r²SCAN+rVV10 gives a rearranged form of amorphous Si3N4 with NH2 and NH, after replacing 1.7 NH2 per nm² by F (1.16 nm² cell) (remark: one patch of a glass that a learned potential made) a mean net atomic charge (Bader) before modification, surface Si that gains 1 added F neighbors of 3.19 e, a mean atoms-in-molecules (AIM) Bader charge after the modification for surface Si having 1 added F in its coordination shell of 3.23 e, an initial mean bond distance to back-bonded N neighbours, intact bonds, for surface Si that takes up 1 added F of 1.767 Å and a mean Si–N back-bond length after modification, intact back bonds of surface Si bonded to 1 added F of 1.750 Å.
r²SCAN+rVV10 predicts that AlN(10-10) (initially clean) + 1.1 HBr(ads) per nm² (0.93 nm² slab cell) has a mean net atomic charge (Bader) before modification, surface N that gains 1 added H neighbors of -2.42 e, a mean atoms-in-molecules (AIM) Bader charge after the modification for surface N having 1 added H in its coordination shell of -2.06 e, an initial mean bond distance to back-bonded Al neighbours, intact bonds, for surface N that takes up 1 added H of 1.804 Å and a mean N–Al back-bond length after modification, intact back bonds of surface N bonded to 1 added H of 1.891 Å.